With DFT (r2SCAN), we obtain for Sc5Se5Si (space group C2/m, #12) a heat of formation of -1.75 eV/atom.